Relaxed structures from a DFT study of Ga at the coincidence interface of Cu(111) with Si-terminated 3C-SiC(111)

They can include metastable forms and reference structures, such as a clean host or a free molecule. Learned potentials proposed many of the starting structures, and made any amorphous part.

A periodic cell (C36Cu90GaSi36), relaxed in r2SCAN with the first 31 atoms held:
163
Lattice="8.8487 2.1895 0 -6.3205 6.5684 0 0 0 24.6907" pbc="T T T"
Si -6.311 6.565 21.035
Si -2.102 2.193 21.056
Si 0.854 2.906 21.062
Si 3.801 3.646 21.059
Si -4.214 4.379 21.062
Si -1.255 5.106 21.078
Si 1.691 5.828 21.056
Si -3.354 7.295 21.056
Si -0.404 8.031 21.062
C 4.23 1.941 21.624
C 2.111 4.128 21.624
C 5.064 4.869 21.624
C 1.278 1.195 21.674
C 7.186 2.686 21.674
C -0.829 3.401 21.689
C -2.945 5.589 21.689
C 0.008 6.327 21.689
C 2.941 7.057 21.674
Cu 1.317 2.078 23.549
Cu -1.25 2.238 23.498
Cu 6.401 2.279 23.549
Cu -0.014 4.308 23.487
Cu -2.566 4.429 23.487
Cu -3.741 6.535 23.498
Cu 1.226 6.544 23.498
Cu -6.311 6.565 23.499
Cu -1.185 6.579 23.487
Cu 3.686 6.581 23.549
Cu 3.895 2.175 23.578
Cu 2.481 4.3 23.578
Cu 5.029 4.463 23.578
Cu -0.006 1.453 0.899
Cu 2.558 1.458 0.906
Cu 5.1 1.458 0.902
Cu 1.257 3.618 0.902
Cu 3.802 3.647 0.917
Cu -1.278 3.65 0.877
Cu 6.32 3.664 0.908
Cu 0.018 5.814 0.875
Cu 2.529 5.82 0.906
Cu -5.041 5.854 0.897
Cu -2.502 5.855 0.875
Cu 5.051 5.866 0.902
Cu 1.287 8.014 0.898
Cu 1.282 0.731 2.958
Cu -2.522 2.927 2.962
Cu 0.004 2.913 2.96
Cu 2.542 2.913 2.971
Cu 5.075 2.919 2.97
Cu 7.597 2.919 2.959
Cu -3.774 5.119 2.957
Cu -1.248 5.107 2.95
Cu 1.275 5.096 2.957
Cu 3.803 5.11 2.97
Cu -2.5 7.298 2.957
Cu 0.024 7.289 2.955
Cu 2.546 7.297 2.957
Cu -1.258 2.193 5.022
Cu 1.281 2.183 5.019
Cu 3.819 2.188 5.024
Cu 6.341 2.19 5.016
Cu -2.509 4.384 5.029
Cu 0.017 4.371 5.029
Cu 2.544 4.366 5.023
Cu 5.068 4.382 5.025
Cu -6.301 6.569 5.003
Cu -3.76 6.573 5.015
Cu -1.236 6.568 5.025
Cu 1.285 6.555 5.012
Cu 3.812 6.567 5.013
Cu -5.02 5.847 7.044
Cu 1.285 8.022 7.043
Cu 0.013 1.462 7.056
Cu 2.566 1.462 7.079
Cu 5.094 1.466 7.092
Cu 1.287 3.628 7.094
Cu 3.814 3.643 7.098
Cu -1.251 3.65 7.103
Cu 6.329 3.655 7.082
Cu -2.494 5.847 7.096
Cu 0.021 5.823 7.092
Cu 2.55 5.813 7.068
Cu 5.074 5.839 7.091
Cu 1.298 0.757 9.104
Cu 0 2.904 9.146
Cu 7.586 2.925 9.104
Cu -3.744 5.133 9.143
Cu 0.03 7.28 9.148
Ga 2.567 7.284 9.11
Cu -2.532 2.931 9.166
Cu 2.564 2.91 9.176
Cu 5.082 2.924 9.176
Cu -1.238 5.104 9.185
Cu 1.28 5.054 9.163
Cu 3.818 5.083 9.181
Cu -2.475 7.316 9.159
Cu 0.022 0.014 11.13
Cu 6.335 2.127 11.22
Cu -1.303 2.154 11.192
Cu 1.233 2.229 11.208
Cu 1.334 6.519 11.204
Cu -3.762 6.646 11.188
Cu 3.885 6.591 11.223
Cu 3.805 2.195 11.347
Cu -2.503 4.402 11.277
Cu -0.004 4.363 11.278
Cu -1.22 6.554 11.273
Cu 2.56 4.379 11.361
Cu 5.083 4.365 11.353
Si -1.254 5.105 13.435
Si -6.311 6.563 13.447
Si 2.948 0.734 13.452
Si 0.842 2.933 13.451
Si 3.804 3.646 13.472
Si -4.183 4.375 13.459
Si 6.75 4.36 13.451
Si 1.709 5.843 13.454
Si -0.422 8.005 13.456
C 1.266 1.224 14.106
C 4.219 1.939 14.115
C 7.167 2.659 14.108
C -0.843 3.402 14.11
C 2.116 4.137 14.114
C 5.072 4.859 14.117
C -2.933 5.601 14.113
C 0.014 6.312 14.114
C 2.973 7.054 14.113
Si 1.271 1.218 16
Si 4.22 1.943 16.015
Si 7.17 2.667 16.001
Si -0.837 3.402 16.007
Si 2.118 4.135 16.014
Si 5.068 4.859 16.016
Si -2.938 5.596 16.008
Si 0.011 6.319 16.009
Si 2.965 7.053 16.003
C -0.416 1.698 16.627
C 2.535 2.43 16.635
C 5.488 3.156 16.636
C -2.52 3.892 16.638
C 0.429 4.616 16.638
C 3.382 5.351 16.636
C -4.624 6.084 16.628
C -1.673 6.808 16.639
C 1.277 7.535 16.629
Si -0.413 1.7 18.521
Si 2.538 2.428 18.532
Si 5.488 3.16 18.532
Si -2.521 3.892 18.536
Si 0.429 4.615 18.536
Si 3.379 5.349 18.532
Si -4.625 6.08 18.521
Si -1.672 6.809 18.537
Si 1.274 7.537 18.521
C 3.801 3.646 19.146
C -6.311 6.565 19.143
C -2.093 2.188 19.152
C 0.849 2.908 19.155
C -4.209 4.382 19.154
C -1.255 5.106 19.17
C 1.69 5.838 19.152
C -3.362 7.29 19.152
C -0.404 8.026 19.155

A periodic cell (C36Cu90GaSi36), relaxed in r2SCAN with the first 31 atoms held:
163
Lattice="8.8487 2.1895 0 -6.3205 6.5684 0 0 0 24.6907" pbc="T T T"
Si -6.311 6.565 21.035
Si -2.102 2.193 21.056
Si 0.854 2.906 21.062
Si 3.801 3.646 21.059
Si -4.214 4.379 21.062
Si -1.255 5.106 21.078
Si 1.691 5.828 21.056
Si -3.354 7.295 21.056
Si -0.404 8.031 21.062
C 4.23 1.941 21.624
C 2.111 4.128 21.624
C 5.064 4.869 21.624
C 1.278 1.195 21.674
C 7.186 2.686 21.674
C -0.829 3.401 21.689
C -2.945 5.589 21.689
C 0.008 6.327 21.689
C 2.941 7.057 21.674
Cu 1.317 2.078 23.549
Cu -1.25 2.238 23.498
Cu 6.401 2.279 23.549
Cu -0.014 4.308 23.487
Cu -2.566 4.429 23.487
Cu -3.741 6.535 23.498
Cu 1.226 6.544 23.498
Cu -6.311 6.565 23.499
Cu -1.185 6.579 23.487
Cu 3.686 6.581 23.549
Cu 3.895 2.175 23.578
Cu 2.481 4.3 23.578
Cu 5.029 4.463 23.578
Cu -0.005 1.456 0.897
Cu 2.559 1.464 0.906
Cu 5.102 1.461 0.901
Cu 1.259 3.622 0.898
Cu -1.277 3.654 0.873
Cu 3.805 3.652 0.918
Cu 6.322 3.667 0.907
Cu 0.02 5.818 0.873
Cu 2.532 5.824 0.905
Cu -5.04 5.859 0.895
Cu -2.501 5.86 0.872
Cu 5.053 5.871 0.899
Cu 1.289 8.018 0.897
Cu -1.246 5.116 2.94
Cu 1.281 0.739 2.957
Cu -2.519 2.934 2.955
Cu 0.006 2.921 2.952
Cu 2.546 2.922 2.969
Cu 5.079 2.925 2.972
Cu 7.6 2.923 2.959
Cu -3.773 5.13 2.952
Cu 1.281 5.106 2.951
Cu 3.81 5.12 2.97
Cu -2.5 7.307 2.955
Cu 0.029 7.298 2.955
Cu 2.551 7.305 2.956
Cu 0.022 0.007 5.01
Cu -1.254 2.201 5.01
Cu 1.282 2.195 5.013
Cu 3.82 2.201 5.024
Cu 6.346 2.196 5.024
Cu -2.508 4.397 5.011
Cu 0.02 4.385 5.007
Cu 2.552 4.381 5.016
Cu 5.075 4.392 5.025
Cu -3.764 6.588 5.012
Cu -1.235 6.58 5.014
Cu 1.294 6.567 5.007
Cu 3.819 6.582 5.016
Cu 0.016 1.465 7.051
Cu 2.565 1.481 7.08
Cu 5.095 1.48 7.093
Cu 1.293 3.647 7.069
Cu -1.247 3.665 7.063
Cu 3.822 3.663 7.099
Cu 6.34 3.669 7.082
Cu 0.034 5.845 7.063
Cu 2.565 5.839 7.066
Cu -5.021 5.862 7.061
Cu -2.496 5.867 7.073
Cu 5.08 5.863 7.086
Cu 1.298 8.025 7.058
Cu 1.293 0.767 9.105
Cu 0.002 2.907 9.099
Cu 7.601 2.911 9.097
Cu -2.525 2.952 9.15
Cu -1.242 5.137 9.119
Cu 1.318 5.1 9.111
Cu -3.747 5.162 9.135
Cu 0.059 7.293 9.138
Cu 2.588 7.303 9.1
Cu 2.571 2.931 9.173
Cu 5.093 2.945 9.18
Cu 3.83 5.125 9.165
Cu -2.468 7.337 9.155
Cu 0.036 0.011 11.116
Ga 0.024 4.384 11.145
Cu -1.305 2.142 11.167
Cu 6.348 2.127 11.21
Cu 1.233 2.255 11.226
Cu 1.381 6.544 11.184
Cu 3.908 6.624 11.198
Cu -3.759 6.673 11.179
Cu 3.803 2.225 11.348
Cu -2.487 4.43 11.268
Cu 2.617 4.426 11.323
Cu 5.107 4.382 11.349
Cu -1.225 6.592 11.268
Si 2.945 0.733 13.446
Si -4.183 4.373 13.447
Si 6.751 4.356 13.438
Si -0.426 8.001 13.444
Si 2.535 8.747 13.44
Si 0.846 2.918 13.493
Si 3.801 3.647 13.465
Si -1.267 5.107 13.482
Si 1.713 5.845 13.461
C 1.264 1.21 14.117
C 4.217 1.939 14.111
C 7.166 2.655 14.1
C -0.845 3.399 14.117
C 2.114 4.136 14.119
C 5.072 4.858 14.111
C -2.944 5.602 14.123
C 0.014 6.309 14.116
C 2.976 7.053 14.111
Si 1.268 1.213 16.009
Si 4.218 1.942 16.012
Si 7.168 2.664 15.997
Si -0.84 3.399 16.013
Si 2.116 4.134 16.018
Si 5.067 4.858 16.012
Si -2.942 5.595 16.017
Si 0.011 6.317 16.012
Si 2.965 7.051 16.004
C -0.419 1.695 16.629
C 2.534 2.428 16.636
C 5.487 3.155 16.633
C -2.523 3.89 16.64
C 0.427 4.614 16.64
C 3.382 5.349 16.636
C -4.627 6.08 16.635
C -1.674 6.808 16.639
C 1.276 7.534 16.628
Si -0.415 1.698 18.523
Si 2.537 2.427 18.533
Si 5.487 3.159 18.531
Si -2.522 3.891 18.538
Si 0.428 4.614 18.538
Si 3.379 5.348 18.532
Si -4.626 6.078 18.526
Si -1.673 6.809 18.538
Si 1.273 7.536 18.522
C 3.801 3.645 19.145
C -6.313 6.564 19.144
C -2.094 2.187 19.152
C 0.848 2.907 19.154
C -4.21 4.381 19.156
C -1.256 5.105 19.169
C 1.69 5.837 19.152
C -3.363 7.289 19.153
C -0.405 8.025 19.154

A slab (C36Cu91GaSi36, net moment 5.5 μB), relaxed in r2SCAN with the first 31 atoms held:
164
Lattice="8.8487 2.1895 0 -6.3205 6.5684 0 0 0 35.41" pbc="T T F"
Si -2.102 2.193 14.074
Si 0.854 2.906 14.081
Si 3.801 3.646 14.077
Si -4.214 4.379 14.081
Si -1.255 5.105 14.096
Si 1.691 5.828 14.074
Si -6.311 6.565 14.053
Si -3.354 7.295 14.074
Si -0.404 8.031 14.081
C 4.23 1.941 14.643
C 2.111 4.127 14.643
C 5.064 4.869 14.643
C 1.278 1.195 14.693
C 7.186 2.686 14.693
C -0.829 3.401 14.708
C -2.944 5.589 14.708
C 0.008 6.327 14.708
C 2.941 7.057 14.693
Cu -1.25 2.238 16.516
Cu -0.014 4.308 16.505
Cu -2.566 4.429 16.505
Cu -3.741 6.535 16.516
Cu 1.226 6.544 16.516
Cu -6.311 6.565 16.517
Cu -1.185 6.579 16.505
Cu 1.317 2.078 16.568
Cu 3.895 2.175 16.596
Cu 6.401 2.278 16.568
Cu 2.481 4.3 16.596
Cu 5.029 4.463 16.596
Cu 3.686 6.581 16.568
Ga 5.065 4.862 4.772
Si 0.851 2.92 6.51
Si 3.821 3.665 6.498
Si 6.724 4.384 6.495
Si -1.256 5.104 6.499
Si 1.696 5.834 6.5
Si 4.652 6.539 6.494
Si -6.313 6.564 6.508
Si -3.358 7.295 6.51
Si -0.414 8.026 6.5
C 1.273 1.214 7.103
C 4.223 1.948 7.106
C 7.17 2.677 7.099
C -0.838 3.4 7.104
C 2.121 4.132 7.106
C -2.943 5.589 7.104
C 0.009 6.321 7.106
C 2.963 7.05 7.099
C 5.066 4.863 7.225
Si 1.273 1.213 9.018
Si 4.225 1.945 9.02
Si 7.17 2.674 9.013
Si -0.838 3.403 9.018
Si 2.118 4.133 9.019
Si -2.94 5.59 9.017
Si 0.009 6.321 9.019
Si 2.96 7.049 9.013
Si 5.065 4.863 9.067
C -0.413 1.699 9.634
C 2.537 2.428 9.639
C 0.429 4.617 9.64
C -4.626 6.078 9.633
C -1.676 6.808 9.641
C 1.274 7.539 9.631
C 5.49 3.154 9.656
C -2.515 3.895 9.661
C 3.372 5.352 9.656
Si -0.413 1.701 11.537
Si 2.539 2.428 11.545
Si 0.429 4.617 11.549
Si -4.625 6.077 11.536
Si -1.673 6.809 11.549
Si 1.272 7.538 11.536
Si 5.489 3.157 11.552
Si -2.518 3.895 11.558
Si 3.374 5.35 11.552
C -2.092 2.188 12.166
C 0.85 2.909 12.165
C 3.801 3.646 12.159
C -4.21 4.381 12.169
C -1.253 5.107 12.184
C 1.687 5.84 12.167
C -6.311 6.565 12.154
C -3.363 7.289 12.162
C -0.405 8.024 12.169
Cu -0.008 1.45 18.612
Cu 2.555 1.457 18.62
Cu 5.098 1.454 18.613
Cu -1.278 3.649 18.587
Cu 1.256 3.617 18.613
Cu 3.802 3.644 18.629
Cu 6.32 3.659 18.621
Cu 0.018 5.813 18.586
Cu 2.53 5.817 18.621
Cu -5.043 5.852 18.612
Cu -2.505 5.853 18.586
Cu 5.051 5.863 18.614
Cu 1.287 8.011 18.612
Cu 1.27 0.724 20.68
Cu -2.525 2.917 20.675
Cu -0.004 2.907 20.672
Cu 2.532 2.909 20.686
Cu 5.067 2.909 20.688
Cu 7.591 2.908 20.681
Cu -3.783 5.112 20.673
Cu -1.258 5.101 20.66
Cu 1.268 5.093 20.674
Cu 3.8 5.103 20.688
Cu -2.514 7.291 20.674
Cu 0.016 7.282 20.672
Cu 2.539 7.289 20.681
Cu -1.265 2.177 22.739
Cu 1.262 2.177 22.741
Cu 3.796 2.176 22.74
Cu 6.327 2.173 22.741
Cu -2.525 4.37 22.735
Cu -0.001 4.365 22.735
Cu 2.53 4.367 22.74
Cu 5.061 4.367 22.74
Cu -3.787 6.558 22.739
Cu -1.258 6.555 22.735
Cu 1.268 6.552 22.739
Cu 3.798 6.559 22.741
Cu 2.532 8.744 22.744
Cu -0.003 1.448 24.804
Cu 2.527 1.449 24.803
Cu 5.056 1.447 24.805
Cu -1.266 3.637 24.802
Cu 1.263 3.637 24.804
Cu 3.791 3.637 24.803
Cu 6.319 3.636 24.804
Cu -5.055 5.828 24.805
Cu -2.527 5.828 24.803
Cu 0 5.826 24.804
Cu 2.529 5.827 24.805
Cu 5.056 5.827 24.803
Cu 1.264 8.014 24.806
Cu 1.258 0.713 26.86
Cu -2.533 2.9 26.861
Cu -0.005 2.901 26.86
Cu 2.524 2.9 26.861
Cu 5.051 2.9 26.861
Cu 7.579 2.899 26.861
Cu -3.795 5.09 26.86
Cu -1.268 5.089 26.861
Cu 1.261 5.089 26.862
Cu 3.789 5.09 26.861
Cu -2.533 7.279 26.861
Cu -0.005 7.278 26.862
Cu 2.526 7.28 26.861
Cu -1.269 2.168 28.902
Cu 1.259 2.17 28.902
Cu 3.788 2.169 28.903
Cu 6.315 2.168 28.903
Cu -2.532 4.358 28.903
Cu -0.003 4.359 28.903
Cu 2.525 4.359 28.904
Cu 5.053 4.358 28.904
Cu -3.797 6.548 28.901
Cu -1.268 6.547 28.903
Cu 1.261 6.548 28.903
Cu 3.789 6.548 28.903
Cu 2.523 8.737 28.902

A slab (C36Cu91GaSi36, net moment 3.6 μB), relaxed in r2SCAN with the first 31 atoms held:
164
Lattice="8.8487 2.1895 0 -6.3205 6.5684 0 0 0 35.41" pbc="T T F"
Si -2.102 2.193 14.074
Si 0.854 2.906 14.081
Si 3.801 3.646 14.077
Si -4.214 4.379 14.081
Si -1.255 5.105 14.096
Si 1.691 5.828 14.074
Si -6.311 6.565 14.053
Si -3.354 7.295 14.074
Si -0.404 8.031 14.081
C 4.23 1.941 14.643
C 2.111 4.127 14.643
C 5.064 4.869 14.643
C 1.278 1.195 14.693
C 7.186 2.686 14.693
C -0.829 3.401 14.708
C -2.944 5.589 14.708
C 0.008 6.327 14.708
C 2.941 7.057 14.693
Cu -1.25 2.238 16.516
Cu -0.014 4.308 16.505
Cu -2.566 4.429 16.505
Cu -3.741 6.535 16.516
Cu 1.226 6.544 16.516
Cu -6.311 6.565 16.517
Cu -1.185 6.579 16.505
Cu 1.317 2.078 16.568
Cu 3.895 2.175 16.596
Cu 6.401 2.278 16.568
Cu 2.481 4.3 16.596
Cu 5.029 4.463 16.596
Cu 3.686 6.581 16.568
Ga -0.414 1.707 4.692
Si 0.007 0.006 6.458
Si -2.091 2.187 6.463
Si 0.845 2.914 6.463
Si 3.801 3.648 6.481
Si -4.207 4.375 6.481
Si -1.25 5.084 6.548
Si 1.698 5.835 6.481
Si 2.938 0.736 6.556
Si 5.923 1.473 6.557
C 4.223 1.946 7.111
C 2.113 4.131 7.089
C 5.068 4.863 7.089
C -2.942 5.592 7.101
C 0.011 6.322 7.101
C 2.957 7.058 7.083
C 1.265 1.217 7.154
C 7.178 2.68 7.154
C -0.833 3.398 7.16
Si 1.27 1.215 9.032
Si 4.223 1.947 9.031
Si 7.175 2.676 9.032
Si -0.834 3.4 9.037
Si 2.113 4.13 9.007
Si 5.068 4.862 9.007
Si -2.942 5.59 9.027
Si 0.013 6.32 9.027
Si 2.958 7.055 9.001
C 2.537 2.431 9.645
C 5.487 3.163 9.645
C -2.522 3.89 9.649
C 0.432 4.619 9.649
C 3.379 5.351 9.623
C -4.627 6.077 9.639
C -1.674 6.807 9.642
C 1.276 7.537 9.639
C -0.412 1.7 9.658
Si -0.412 1.701 11.547
Si 2.539 2.431 11.547
Si 5.486 3.164 11.548
Si 3.378 5.349 11.537
Si -4.626 6.076 11.539
Si 1.274 7.536 11.539
Si -2.524 3.891 11.553
Si 0.432 4.617 11.553
Si -1.673 6.808 11.553
C -2.094 2.189 12.168
C 0.851 2.911 12.17
C 3.801 3.648 12.158
C -4.211 4.38 12.167
C -1.255 5.105 12.181
C 1.692 5.839 12.164
C -6.311 6.564 12.158
C -3.363 7.289 12.162
C -0.405 8.027 12.165
Cu -0.008 1.45 18.612
Cu 2.555 1.457 18.62
Cu 5.098 1.454 18.613
Cu -1.278 3.649 18.587
Cu 1.256 3.617 18.613
Cu 3.802 3.644 18.629
Cu 6.32 3.659 18.621
Cu 0.018 5.813 18.586
Cu 2.531 5.817 18.621
Cu -5.043 5.852 18.612
Cu -2.505 5.853 18.586
Cu 5.051 5.863 18.614
Cu 1.287 8.011 18.612
Cu 1.27 0.724 20.68
Cu -2.525 2.917 20.675
Cu -0.004 2.907 20.672
Cu 2.532 2.909 20.686
Cu 5.068 2.908 20.688
Cu 7.591 2.908 20.681
Cu -3.783 5.112 20.673
Cu -1.257 5.101 20.66
Cu 1.268 5.093 20.674
Cu 3.8 5.103 20.688
Cu -2.513 7.291 20.674
Cu 0.016 7.282 20.672
Cu 2.539 7.289 20.681
Cu -1.264 2.177 22.739
Cu 1.263 2.176 22.741
Cu 3.796 2.176 22.74
Cu 6.327 2.173 22.741
Cu -2.525 4.37 22.735
Cu -0.001 4.365 22.735
Cu 2.53 4.367 22.74
Cu 5.061 4.367 22.74
Cu -3.786 6.558 22.739
Cu -1.258 6.554 22.735
Cu 1.269 6.552 22.739
Cu 3.798 6.559 22.741
Cu 2.532 8.744 22.744
Cu -0.002 1.448 24.804
Cu 2.527 1.448 24.803
Cu 5.056 1.447 24.805
Cu -1.266 3.637 24.802
Cu 1.263 3.637 24.804
Cu 3.792 3.637 24.803
Cu 6.319 3.636 24.804
Cu -5.055 5.828 24.805
Cu -2.527 5.827 24.803
Cu 0 5.825 24.804
Cu 2.529 5.827 24.805
Cu 5.056 5.827 24.804
Cu 1.264 8.014 24.806
Cu 1.259 0.713 26.86
Cu -2.532 2.9 26.861
Cu -0.005 2.901 26.86
Cu 2.524 2.9 26.861
Cu 5.052 2.9 26.861
Cu 7.579 2.899 26.861
Cu -3.795 5.09 26.86
Cu -1.268 5.089 26.861
Cu 1.261 5.089 26.862
Cu 3.789 5.09 26.862
Cu -2.533 7.279 26.861
Cu -0.004 7.277 26.862
Cu 2.526 7.28 26.861
Cu -1.268 2.168 28.902
Cu 1.259 2.17 28.902
Cu 3.788 2.169 28.903
Cu 6.316 2.168 28.903
Cu -2.532 4.358 28.903
Cu -0.003 4.359 28.903
Cu 2.525 4.359 28.904
Cu 5.053 4.358 28.904
Cu -3.797 6.548 28.901
Cu -1.268 6.547 28.904
Cu 1.261 6.548 28.903
Cu 3.789 6.548 28.903
Cu 2.523 8.737 28.902

A slab (C36Cu90GaSi36, net moment 6.5 μB), relaxed in r2SCAN with the first 31 atoms held:
163
Lattice="8.8487 2.1895 0 -6.3205 6.5684 0 0 0 35.41" pbc="T T F"
Si -2.102 2.193 14.074
Si 0.854 2.906 14.081
Si 3.801 3.646 14.077
Si -4.214 4.379 14.081
Si -1.255 5.105 14.096
Si 1.691 5.828 14.074
Si -6.311 6.565 14.053
Si -3.354 7.295 14.074
Si -0.404 8.031 14.081
C 4.23 1.941 14.643
C 2.111 4.127 14.643
C 5.064 4.869 14.643
C 1.278 1.195 14.693
C 7.186 2.686 14.693
C -0.829 3.401 14.708
C -2.944 5.589 14.708
C 0.008 6.327 14.708
C 2.941 7.057 14.693
Cu -1.25 2.238 16.516
Cu -0.014 4.308 16.505
Cu -2.566 4.429 16.505
Cu -3.741 6.535 16.516
Cu 1.226 6.544 16.516
Cu -6.311 6.565 16.517
Cu -1.185 6.579 16.505
Cu 1.317 2.078 16.568
Cu 3.895 2.175 16.596
Cu 6.401 2.278 16.568
Cu 2.481 4.3 16.596
Cu 5.029 4.463 16.596
Cu 3.686 6.581 16.568
Si -2.099 2.188 6.505
Si 0.851 2.918 6.506
Si 3.801 3.646 6.503
Si -4.203 4.375 6.506
Si -1.255 5.106 6.501
Si 1.693 5.834 6.506
Si -6.312 6.565 6.502
Si -3.36 7.295 6.505
Si -0.414 8.023 6.505
C 1.273 1.214 7.109
C 4.223 1.943 7.118
C 7.172 2.673 7.11
C -0.835 3.403 7.114
C 2.116 4.132 7.118
C 5.065 4.863 7.118
C -2.94 5.592 7.114
C 0.009 6.321 7.114
C 2.959 7.052 7.109
Si 1.273 1.214 9.018
Si 4.223 1.943 9.024
Si 7.171 2.673 9.018
Si -0.835 3.403 9.023
Si 2.115 4.132 9.024
Si 5.065 4.863 9.024
Si -2.939 5.593 9.023
Si 0.009 6.321 9.023
Si 2.958 7.051 9.018
C -0.412 1.699 9.637
C 2.536 2.428 9.643
C 5.489 3.16 9.643
C -2.519 3.891 9.647
C 0.429 4.618 9.647
C 3.378 5.351 9.643
C -4.627 6.079 9.636
C -1.675 6.808 9.647
C 1.273 7.539 9.636
Si -0.412 1.701 11.539
Si 2.538 2.428 11.547
Si 5.488 3.161 11.547
Si 3.378 5.349 11.547
Si -4.625 6.078 11.538
Si 1.272 7.538 11.538
Si -2.521 3.892 11.553
Si 0.429 4.616 11.553
Si -1.673 6.809 11.553
C -2.092 2.188 12.164
C 0.85 2.909 12.166
C 3.801 3.646 12.157
C -4.21 4.381 12.166
C -1.255 5.106 12.182
C 1.69 5.839 12.164
C -6.311 6.565 12.155
C -3.363 7.289 12.164
C -0.406 8.026 12.166
Cu -0.009 1.45 18.613
Cu 2.555 1.457 18.62
Cu 5.098 1.454 18.613
Cu -1.279 3.649 18.587
Cu 1.256 3.617 18.613
Cu 3.801 3.644 18.628
Cu 6.319 3.66 18.621
Cu 0.018 5.812 18.586
Cu 2.53 5.817 18.621
Cu -5.043 5.852 18.612
Cu -2.505 5.853 18.586
Cu 5.05 5.862 18.614
Cu 1.286 8.011 18.612
Cu 1.271 0.725 20.68
Cu -2.525 2.918 20.676
Cu -0.003 2.908 20.673
Cu 2.534 2.909 20.686
Cu 5.067 2.909 20.687
Cu 7.591 2.908 20.681
Cu -3.782 5.111 20.673
Cu -1.257 5.101 20.661
Cu 1.268 5.092 20.675
Cu 3.8 5.102 20.687
Cu -2.512 7.291 20.674
Cu 0.016 7.282 20.673
Cu 2.539 7.288 20.68
Cu -1.266 2.176 22.737
Cu 1.265 2.176 22.741
Cu 3.798 2.176 22.742
Cu 6.325 2.173 22.74
Cu -2.525 4.368 22.737
Cu -0.001 4.363 22.738
Cu 2.531 4.363 22.741
Cu 5.059 4.367 22.741
Cu 1.269 6.55 22.738
Cu -3.785 6.557 22.738
Cu -1.257 6.553 22.739
Cu 3.799 6.556 22.739
Cu 2.532 8.742 22.741
Cu -0.002 1.447 24.798
Cu 2.531 1.447 24.803
Cu 5.057 1.446 24.81
Cu -1.266 3.635 24.806
Cu 1.264 3.635 24.808
Cu 3.792 3.635 24.813
Cu 6.317 3.636 24.803
Cu -5.053 5.825 24.799
Cu -2.526 5.827 24.807
Cu 0.002 5.821 24.808
Cu 2.528 5.822 24.803
Cu 5.056 5.825 24.809
Cu 1.263 8.011 24.8
Cu 1.254 0.709 26.852
Cu -2.531 2.896 26.869
Cu -0.005 2.9 26.862
Cu 2.522 2.895 26.868
Cu 5.057 2.9 26.868
Cu 7.583 2.896 26.852
Cu -3.795 5.09 26.862
Cu -1.268 5.089 26.864
Cu 1.264 5.092 26.868
Cu 3.787 5.094 26.868
Cu -2.537 7.279 26.869
Cu -0.003 7.277 26.863
Cu 2.527 7.285 26.853
Cu -1.27 2.167 28.917
Cu 1.259 2.17 28.917
Cu 3.79 2.168 28.905
Cu 6.312 2.166 28.918
Cu -2.53 4.353 28.904
Cu -0.003 4.361 28.904
Cu 2.523 4.353 28.905
Cu 5.049 4.359 28.907
Cu -3.798 6.546 28.917
Cu -1.274 6.544 28.904
Cu 1.259 6.545 28.917
Cu 3.79 6.544 28.918
Ga 2.521 8.735 29.117
